As measured, Bi (R-3m) has a Debye temperature of 117 K (calorimetric, low-temperature limit). Calculations on rhombohedral Bi (R-3m, No. 166) with r2SCANh yield a Debye temp. of 124 K.